Computed values

## amorphous InGaZnO4 with a low mass density of 4.75 g cm⁻³, O atom (bonded to 2 In and 1 Ga; 3.09 Å from the defect) at interstitial H (charge -1; as a hydroxyl; nearest metals Ga at 2.4 Å, Zn at 2.7 Å, In at 2.7 Å, In at 2.9 Å and Ga at 2.9 Å)
r2SCAN results
remark: such values missed their lab check; a learned potential made the glass; it may ionize in a larger cell; metals trap two of the electrons, and in HSE06 such forms are almost never as stable as charge +1
¹⁷O quadrupole coupling C_Q (eQV_zz/h): 4.97 MHz
quadrupole asymmetry parameter η: 0.65